Computed values

FePd13 in No. 12, (201) slab | r²SCAN | surface energy: 1.61 J/m²
Sc3C2 in No. 12, (310) slab | r²SCAN | surface energy: 1.18 J/m²
Tl2HfO3 in No. 62, (101) slab | r²SCAN+rVV10 | surface energy: 0.33 J/m²
Re2Al in No. 139, (105) slab | r²SCAN | surface energy: 3.09 J/m²
FeZr6Br12 in No. 148, (10-11) slab | r²SCAN+rVV10 | surface energy: 0.18 J/m²
Pb2Sc5Hf2N6 in No. 194, (0001) slab | r²SCAN | surface energy: 0.08 J/m²
CuHg2Cd8MoTe8Se4 in No. 8, (130) slab | r²SCAN+rVV10 | surface energy: 0.33 J/m²
Ca5Al6V4O24 in I4122, (101) surface | r²SCAN (remark: may be polar) | surface energy: 1.21 J/m²